* Mg3ZnIn2 (space group P4/mmm): r²SCAN density of electronic states g(E) within roughly 0.4 eV on either side of the Fermi level 0.366 states/eV per atom
* HfPd₂In (space group P4/mmm): MS-PBEl density of electronic states g(E) within roughly 0.4 eV on either side of the Fermi level 0.475 states/eV per atom